Simulation summary

Task: estimate the RPBE//rev-vdW-DF2 result for CH3NC(CH)O* → CH3NC(C)O* + H* on Ru(10-11).
Answer: E_a from the adsorbed reactant 0.62 eV

Task: estimate the RPBE//rev-vdW-DF2 result for MoO(N(CH3)2)* → MoO* + N(CH3)2* on the Mo(321) surface.
Answer: E_a from the adsorbed reactant 0.60 eV